Calculated properties

magnesium aluminum oxide spinel (Fd-3m), K interstitial; r2SCAN; Q_Bader(K), q = +1: 0.71 e
α-cristobalite SiO2(101) surface with 4.9 single silanol groups per nm², band of the umbrella of CH3 bonded to C (2 modes per cell) at the reacting site after the step O-HfCl3* + iPrOH → O-HfCl2(OiPr)* + HCl (earlier: HfCl4 binds at O-H and loses Cl as HCl), 1.6 nm² cell; PBEsol (remark: not checked against measurements; another conformer than in r2SCAN+rVV10; the product may have lower forms); infrared intensity per cell for polarization perpendicular to the surface: 5.4 km/mol
gaseous As(SiH3)2, name: bis(silyl)arsenic; binary-encounter-Bethe (BEB) theory on G0W0 levels//ωB97X-D3(BJ) (remark: not checked against measurements); σ_ion (total, electron impact, 10 eV): 0.174 Å²; σ_ion (total, electron impact, 12 eV): 1.13 Å²; σ_ion (total, electron impact, 15 eV): 3.41 Å²; σ_ion (total, electron impact, 20 eV): 7.07 Å²; σ_ion (total, electron impact, 30 eV): 11.6 Å²; σ_ion (total, electron impact, 50 eV): 13.9 Å²
freestanding HfO2 membrane with (100) faces and 6 cation layers, derived from the polar oIII polymorph (Pca2_1), polar axis c, 1×2 cell, bare, doped with 1 Ce for Hf per 51 Å² cell, dopants in the second cation layer; r2SCAN on r2SCAN+rVV10 geometries (remark: not checked against measurements); ΔE_sol per Ce, C1 CeO2 → m-HfO2: 0.579 eV per Ce; change in vacuum-level offset upon doping (face nearer the dopants minus far face): -0.11 eV
aqueous conversion of [Ce(NO3)(OH)(H2O)6]²⁺ (distorted capped square antiprismatic, singlet, ligand bound by 2 O) to [Ce(NO3)(OH)(H2O)5]²⁺ (square antiprismatic, singlet, ligand bound by 2 O), balanced by liquid water; ligand, in any protonation state: nitrate; ωB97M-V/SMD//B3LYP-D4 with no outer waters (remark: not checked against measurements); standard free energy change ΔG° at 25 °C: 10.7 kJ/mol
short-circuited TiN(111)/Hf0.5Zr0.5O2(001)/TiN(111) capacitor with a polar Pca2_1 film and Ti-terminated electrodes, 8 cation planes thick, ordered alloy, rock-salt TiN strained to fit the film, abrupt single-domain model, polarization counted from cubic fluorite, with Al in place of the metal of the electrode's first plane at its top interface; LDA on r2SCAN+rVV10 geometries (remark: not checked against measurements; electrons in the film probably pin an interface's barrier); difference in average electron barrier height of the two interfaces (polarization up minus down): 0.06 eV
amorphous Ga-Zn-O with Ga:Zn = 2:1, O atom (bonded to 2 Ga and 1 Zn at 1.84 to 2.00 Å), defect-free, quenched sample 6; r2SCAN with semicore states (remark: such values missed their lab check; a learned potential made the glass); C_Q(¹⁷O): 4.99 MHz
the gas-phase protolysis WBr5 + HN(CH3)2 → W(N(CH3)2)Br4 + HBr; ωB97X-D3(BJ); 298 K reaction entropy at 1 bar: -15.4 J/(mol K); zero-point energy correction to the reaction enthalpy: -12.9 kJ/mol